DFT results

Q: What does DFT (PBEsol) give for Al1 In2 O6 Sc1 (No. 146)?
A: The average high-frequency dielectric constant is 4.494, the long-wavelength refractive index n∞ averaged over polarisation directions is 2.120 and the birefringence n∥ − n⊥ relative to the optic axis is -0.080.

Task: estimate the DFT (PBE) result for In4 O12 Sc1 Y3 (No. 146).
Answer: ρ_calc 5.870 g/cc, avg. NN distance rNN 2.154 angstrom, cell parameter a 5.626 angstrom, length of lattice vector c 29.82 angstrom, average distance from Sc to its 6 nearest neighbors 2.170 angstrom and average distance from Y to its 6 nearest neighbors 2.292 angstrom

When HfTiO4 (Pbcn) is measured, the static permittivity is 33.3 (ceramic, quenched (high) form).
Task: estimate the DFT (PBEsol) result for HfTiO4 (I41/a).
Answer: static dielectric constant κ 31.2

Q: What does DFT-LDA give for a (001)-oriented film of H1 Ni1 (thickness ≈ 9 Å, V substituted for the outermost Ni)?
A: The density of states within about 0.2 eV of the Fermi energy is 0.681 states/eV per atom.

Q: What does EAM (force field) give for Ag1 Al1 (No. 166) (remark: doubtful: it relaxed to a cell whose proportions differ from the given one's by over 8%)?
A: The atomic volume is 16.6 A^3/atom.

Task: estimate the PBE+D3(BJ) result for a neutral Te-on-Se antisite (6-fold site) in a sheet of S1 Sb4 Se2 Te3 (20-atom host supercell, chemical potentials taken from the elemental phases) (remark: doubtful: it includes the strain energy of another functional's geometry).
Answer: defect formation energy 0.39 eV

Q: What does MACE-MPA-0 (machine-learned potential) give for a neutral O monovacancy (site 1 of 2) in Li2 Nb1 O6 Ta1 (No. 146) (40-atom host supercell, chemical potentials taken from the elemental phases)?
A: The defect formation energy is 5.07 eV.

Q: What does PET-OMAD-S (machine-learned potential) give for As1 In8 P3 Sb4 (No. 156)?
A: The G_Hill is 21.26 GPa, the Young's modulus (Voigt–Reuss–Hill average) is 55.69 GPa, the single-crystal elastic constant C11 is 77.44 GPa, the single-crystal elastic constant C12 is 38.70 GPa, the single-crystal elastic constant C13 is 27.06 GPa and the single-crystal elastic constant C33 is 99.48 GPa.

Q: What does DFT (PBE) give for NbCoNiSi2 (I-4m2)?
A: The density of states within about 0.2 eV of the Fermi energy is 0.613 states/eV per atom, the degree of spin polarisation around EF is 24.66 % and the highest spin magnetic moment among all atomic sites is 0.241 μ_B.

Q: What does DFT (PBEsol) give for As1 C1 V2 (No. 194)?
A: The E_form is -0.63 eV/atom.

Task: estimate the PBE+D3(BJ) result for a freestanding sheet of ordered W0.5Mo0.5Se2 (No. 59) (number of layers: 2).
Answer: IP 5.00 eV

Task: estimate the DFT-LDA result for a sheet of PbZrS2F2 (P4mm) (1 layer).
Answer: calculated minimum vertical band gap 2.074 eV